First-principles data

optB88-vdW//rev-vdW-DF2 run on the reaction RhO(CH2CHCH2)* → RhO* + CH2CHCH2* on Rh(100) (remark: the same calculation in rev-vdW-DF2 missed its lab check) finished: Ea from the adsorbed reactant = 0.29 eV
r2SCAN+rVV10 on rev-vdW-DF2 geometries run on hydroxylated α-Al2O3(0001), with 15.3 bridging OH per nm², ordered monolayer of the silanetriol C11H24O3Si (O-H* + R-Si(OH)3 → O-Si(OH)2R* + H2O, R = undec-10-enyl), 3.41 molecules per nm², 2 per cell (remark: this kind of calculation missed its lab check; such changes were mostly too negative; the silanes aren't cross-linked) finished: Φ_coated − Φ_uncoated (step in E_vac at zero band bending) = 1.92 eV
r2SCAN-D4//ωB97X-D3(BJ) run on the product complex of the gas-phase ligand exchange MoO2(acac)2 + SiH2I2 → MoO2(acac)I + SiH2IOC(CH3)(CHC(CH3)(O)), singlet; acac: acetylacetonate (remark: not checked against measurements) finished: enthalpy change from the free reactants at 298 K = -36.0 kJ mol⁻¹
PBEsol at r2SCAN's lattice run on 4H-silicon carbide, oxygen-on-carbon substitution neighboring an arsenic-on-silicon substitution, 4H, q = +1, Cs symmetry finished: mean O–Si distance (defect O to 3 Si neighbours) = 1.817 Å
DD-r2SCAN run on m-hafnium oxide, nitrogen-on-oxygen substitution neighboring a nitrogen-on-oxygen substitution, most stable configuration of each charge state (remark: not checked against measurements) finished: (3+/4+) CTL above the VBM = 1.65 eV, rate of change with pressure of ET − EV for the (+4/+3) level = -20 meV/GPa, d(EC − ET)/dp, +4/+3 level = 28 meV/GPa
DFT-HSE06 run on C_O with an additional H near the a-SiO2/a-InGaZnO4 interface, model 2, a-InGaZnO4 side of interface 1, d = 1.9 Å (remark: one site in one model; one charge is only metastable; the passivant doesn't stay bonded at the defect; includes a wider rearrangement of the stack; an unsure charge correction; its depth differs with its charge; this method missed its lab check) finished: +5/+4 trap level above the valence band edge of amorphous InGaZnO4 = 4.68 eV
optB88-vdW//rev-vdW-DF2 run on Al(C2H5)3 adsorbed on Al-terminated γ-TiAl(110) precovered with 3.7 N(CH3)2 per nm², supercell area of 1.37 nm² (remark: the same calculation in rev-vdW-DF2 missed its lab check on clean surfaces; it may split as it lands) finished: binding energy to the surface (negative if bound) = -0.86 eV
r2SCAN+rVV10 run on (-111) surface of monoclinic ZrO2, bare at first, then loaded with 10.5 HBr per nm², 1.33 nm² supercell (remark: a rebuilt layer, which a real surface needn't reach) finished: mean Bader charge of lifted surface O bonded to 3 H from the added atoms, before modification = -1.21 e, average Bader atomic charge after the modification, for lifted surface O bonded to 3 of the added H = -1.21 e
HSE06 on r2SCAN geometries run on amorphous Ga-Zn oxide (Ga:Zn = 5:1), Ga atom (bonded to 5 O; 3.72 Å from the defect) at interstitial H (charge -1; as a hydroxyl; nearest metals Ga at 2.4 Å, Ga at 2.6 Å, Zn at 2.6 Å, Ga at 2.7 Å and Zn at 2.9 Å) (remark: such values missed their lab check; a learned potential made the glass; metals trap two of the electrons; includes a lasting rearrangement of the glass) finished: ⁷¹Ga C_Q = 22.2 MHz
r2SCAN+rVV10 run on α-cristobalite SiO2(101) slab with 4.9 single Si–OH groups per square nanometer of surface, reaction Sn-O-H* + Zr(NMe2)4 → Sn-O-Zr(NMe2)3* + HNMe2 (next cycle's ligand exchange; following O-H* + SnCl4 → O-SnCl3* + HCl and then O-SnCl3* + H2O → O-SnCl2(OH)* + HCl and then O-SnCl2(OH)* + H2O → O-SnCl(OH)2* + HCl and then O-SnCl(OH)2* + H2O → O-Sn(OH)3* + HCl; the grafted Sn is bonded to one O and one OH of the surface), cell area 1.63 nm² (remark: this method missed its lab check on barriers; no saddle was found; the barrier from the intact adsorbed state is unknown; the starting surface has a lower form) finished: ΔE‡ from the start of the reaction path = 0.00 eV, overall barrier height including desorption, max(Ej − Ei) over all states i and later states j = 1.24 eV
CCSD(T)//ωB97X-D3(BJ) run on the gas-phase dissociative electron attachment e⁻ + HfCp(OMe) → Hf(OMe) + Cp⁻ (remark: not checked against measurements) finished: thermodynamic threshold energy at 0 K = 2.47 eV
r2SCAN+rVV10 run on hafnium-doped wurtzite AlN (6.25% of the cation sites) with 2.08% compensating cation vacancies, (0001) layer under equibiaxial strain of +3%, one Al44Hf3N48 special quasi-random cell, domain-wall-free polarity inversion through the h-BN-like layered structure (remark: this method missed its lab check; real films switch at far lower fields) finished: intrinsic coercive field from the maximum slope of the switching path, forward = 16.9 MV/cm, Ec (intrinsic, max. path slope, backward) = 17.1 MV/cm
HSE06 on r2SCAN geometries run on amorphous InGaO_x (In/Ga = 3/1), In atom (with a share of the trapped electrons; neighbours O at 2.10, 2.15 and 2.24 Å; nearest metal In at 2.95 Å; 3.26 Å from the defect) at interstitial H (charge -1; as a hydroxyl; nearest metals Ga at 2.3 Å, In at 2.7 Å, In at 2.8 Å, In at 2.9 Å and In at 3.1 Å) (remark: such values missed their lab check, which had only other elements; a learned potential made the glass; metals trap two of the electrons, and in HSE06 such forms are almost never as stable as charge +1; includes a lasting rearrangement of the glass) finished: QCC C_Q for In-115 = -290 MHz, EFG asymmetry parameter η = 0.85
DFT-HSE06 run on HfZrO4 (space group Cmmm), interstitial Pt (remark: a further charge may be stable; a lower state may be missing; this method missed its lab check) finished: most positive stable charge state = 4 e
DFT-r2SCAN run on amorphous Ga-Zn oxide (Ga:Zn = 2:1), Ga atom (bonded to 5 O; to 4 O without the defect; 2.87 Å from the defect) at interstitial H (charge -1; as H on metal; nearest metals Zn at 1.6 Å, Ga at 1.9 Å, Ga at 2.9 Å, Ga at 2.9 Å and Ga at 3.0 Å) (remark: not checked against measurements; a learned potential made the glass; usually not the lowest form at this charge; without the cell's charged background, about 0.2 eV higher per unit of positive charge; with the core hole its sign may differ) finished: initial-state chemical shift of the Ga 1s binding energy from its mean in the defect-free film = -0.13 eV, Ga 1s binding energy shift without final-state effects, relative to the same atom in the absence of the defect = -0.09 eV
DFT-HSE06 run on alpha-gallium nitride, fluorine interstitial defect neighboring a calcium-on-gallium substitution, most stable configuration of each charge state (remark: not checked against measurements) finished: algebraically smallest eigenvalue of Pij, the elastic dipole tensor, in the -2 charge state with EF at the valence-band edge (positive if the crystal expands) = 22.4 eV, middle eigenvalue of the elastic dipole tensor, charge state -2, EF at the valence band maximum (positive for lattice expansion) = 23.4 eV, highest principal component of the elastic dipole tensor, P_max (charge state -2, Fermi level at the valence band maximum, positive for expansion of the host) = 25.6 eV
DFT-r2SCAN run on non-crystalline In–Ga–Zn oxide with [In]:[Ga]:[Zn] = 3:1:2, O atom (bonded to 3 In and 1 Zn; 2.56 Å from the defect) at interstitial H (charge +1; as a hydroxyl; nearest metals Zn at 2.4 Å, In at 2.5 Å, Zn at 2.7 Å, In at 2.8 Å and Ga at 2.8 Å) (remark: not checked against measurements; a learned potential made the glass; without the cell's charged background, about 0.2 eV higher per unit of positive charge; with the core hole its sign may differ) finished: initial-state chemical shift of the O 1s binding energy from its mean in the defect-free film = -0.16 eV, O 1s binding energy shift without final-state effects, relative to the same atom in the absence of the defect = 0.07 eV
HSE06 on r2SCAN geometries run on amorphous In-Ga-Zn oxide (In:Ga:Zn = 1:4:1), Ga atom (bonded to 5 O; to 6 O without the defect; 3.35 Å from the defect) at interstitial H (charge -1; as a hydroxyl; nearest metals Ga at 2.4 Å, Ga at 2.5 Å, Ga at 2.6 Å, Ga at 3.0 Å and In at 3.1 Å) (remark: such values missed their lab check; a learned potential made the glass; metals trap two of the electrons, and in HSE06 such forms are almost never as stable as charge +1) finished: ⁷¹Ga C_Q = 23.3 MHz
TASK on r2SCAN geometries run on cubic SrTiO3 (Pm-3m) doped with Nb on 12.5% of the Ti sites (2.1×10²¹ cm⁻³), regularly spaced neutral dopants, constrained to the pristine r2SCAN cell, no SO coupling (remark: the same calculation in HSE06 missed its lab check; forms that distort the whole host were lower) finished: EF − EV = 3.127 eV, electron optical effective mass = 0.759 m0, Drude plasma frequency = 1.95 eV
DFT-r2SCAN run on cubic diamond (carbon), hydrogen interstitial defect neighboring interstitial carbon, charge 0, Cs symmetry, local vibrational mode: the 4th highest of 7, a bend or wag of H across its bond to C finished: kinetic energy distribution (KED) fraction for the H atom in the defect = 0.88, squared amplitude of the mode's normalized mass-weighted eigenvector on one C atom 1.44 Å from the defect's C = 0.04, squared amplitude of the mode's normalized mass-weighted eigenvector on one C atom 1.43 Å from the defect's C = 0.03, displacement angle θ relative to ⟨110⟩ (defect H) = 5 degrees
rev-vdW-DF2 run on pristine Ir(111), band of the rock of CH3 bonded to N (the 3rd highest in wavenumber of 3 such; one mode per cell) at the reacting site before the step SiMe3* → SiMe2* + Me* (earlier: SiMe3(NMe2) dissociates at its bond to NMe2), 1.0 nm² surface cell (remark: not checked against measurements) finished: infrared band strength per cell for out-of-plane polarisation = 0.0 km/mol
HSE06 band edges on the r2SCAN+rVV10 line-up run on zero-bias junction of w-AlN(0001) with Ti-terminated TiN(111) on both sides, 8 cation planes thick, rock-salt TiN strained to fit the film, abrupt single-domain model, with 1 N added for each outermost cation at its top interface, polarized toward the top interface (remark: this method missed its lab check) finished: Schottky barrier for electrons ΦBn (P away from the contact) = 2.28 eV, φBn at the interface where P points from the film into the electrode = 3.19 eV, Schottky barrier for holes ΦBp (P away from the contact) = 3.41 eV, EF − EV at the interface that the polarisation points towards = 2.50 eV
rev-vdW-DF2 run on β-Si3N4(0001) with 6.0 NH2/nm² and 6.0 NH/nm², band of the antisymmetric Si-C stretch of CH3 bonded to Si (mixed with the rock of CH3 bonded to Si; skeletal bend at Si bonded to two C and two N; the higher in wavenumber of 2 such; one mode per cell) at the reacting site after the step N-H* + SiMe3(NMe2) → N-SiMe2(NMe2)* + CH4, 1.5 nm² surface cell (remark: such values missed their lab check in r2SCAN+rVV10; the product may have lower forms) finished: harmonic frequency = 766 cm⁻¹
rev-vdW-DF2//r2SCAN+rVV10 run on C54-TiSi2(001), restructured from the clean surface, after adsorbing 5.1 O per nm², removal of one surface atom as SiO(g), 1.57 nm² supercell (remark: not checked against measurements; a rebuilt layer, which a real surface needn't reach; an upper bound) finished: removal energy at the easiest site found, with any ligands taken from the surface = 3.89 eV
PBEsol on r2SCAN geometries run on Ta (tantalum) (space group P42/mnm), Be_i migration (remark: the same calculation in r2SCAN missed its lab check) finished: height of the highest saddle point above the substitutional configuration of the diffusing atom = 2.00 eV
DFT-PBEsol run on Pt (platinum) (space group Fm-3m), Pt interstitial at the 60° 1/2⟨110⟩ dislocation, dislocation with b = 1/2⟨110⟩ lying along ⟨110⟩ in the (111) slip plane, defect–image distance 8.3 Å along the line finished: distance from the dislocation core center to the most stable site = 1.8 Å, Voronoi excess volume of its most favourable core site before segregation = 3.9 %
DFT-r2SCAN run on bixbyite scandium oxide, hydrogen interstitial defect neighboring a fluorine-on-oxygen substitution, charge state -1, C1 symmetry finished: d_min(H–Sc) at the defect (80-atom host supercell, 1 k-point) = 1.956 Å, d_min(F–Sc) at the defect (80-atom host supercell, 1 k-point) = 2.183 Å, total magnetic moment (spin contribution) = 1 μB
RPBE//rev-vdW-DF2 run on surface reaction CH2C(C)CH2_ads → CH2CC_ads + CH2_ads on NiAl(100), Al termination (remark: not checked against measurements) finished: ΔE_rxn (species adsorbed separately) = 0.15 eV
rev-vdW-DF2 run on otherwise H-covered Si(111), band of the Si-Si stretch of SiH2 bonded to Cl and Si (mixed with the motion of the slab's own bonds; one mode per cell) at the reacting site after the step SiH2Cl2(g) → SiH2Cl* + Cl* (at two neighbouring top atoms (bare Si and bare Si)), 1.2 nm² cell (remark: not checked against measurements; the product may have lower forms; less sure, as it couples to atoms that were held) finished: infrared band strength per cell for out-of-plane polarisation = 0.4 km/mol
B3LYP-D4/C-PCM run on the transition state in the aqueous oxidation of the Ge-Ge bond of Ge(GeH3)2(OH)-GeH3 (a cluster model of germanium) by H2O2 with HCl, 3 further explicit waters, etchant at 1 mol/L, its parts already together, one-step oxidation; at this point: 2 Ge-O bonds form, Ge-Ge breaks and O-O breaks finished: Ge(central)–Ge(leaving) bond length = 2.490 Å, absolute value of the imaginary frequency = 35 cm⁻¹, incipient Ge–O bond length = 2.166 Å, angle of the bond being formed to the leaving-group bond = 71 degrees
PBEsol on r2SCAN geometries run on Ru2Al3 (space group I4/mmm), Ti on Al's site, the lowest of the inequivalent sites (remark: not checked against measurements) finished: dissolution energy of Ti with elemental bulk Ti and Al as reference states = -0.45 eV
r2SCAN+rVV10//rev-vdW-DF2 run on N2O on Ru(0001) with 1.9 chd nm⁻² preadsorbed, 1.59 nm² cell, chd: 1,3-cyclohexadiene (remark: the same calculation in rev-vdW-DF2 missed its lab check on clean surfaces) finished: binding energy to the surface (negative if bound) = -1.83 eV